Simulation summary

* low-density a-InGaZnO4 model with ρ = 5.53 g·cm⁻³, O atom (bonded to 2 In and 1 Ga; to 1 In, 1 Ga and 1 Zn without the defect; 2.45 Å from the defect) at interstitial H (charge +1; as a hydroxyl; nearest metals Zn at 2.6 Å, In at 2.7 Å, In at 2.8 Å, Ga at 3.2 Å and Ga at 3.2 Å): LAK on r²SCAN geometries (remark: such values missed their lab check; a learned potential made the glass; includes a lasting rearrangement of the glass) quadrupole coupling C_Q of ¹⁷O 5.58 MHz